DFT results

DFT-PBEsol predicts that a (11-20)-oriented C2MoSi surface (R3m) (film thickness 7.8 Å) has an electronic density of states near the Fermi level (within about 0.2 eV) of 0.463 states/eV per atom.
DFT-PBE predicts that a (0 0 1)-oriented Mo2W5 surface (C2/m) (film thickness 15.8 Å) has an electronic density of states near the Fermi level (within about 0.2 eV) of 0.673 states/eV per atom.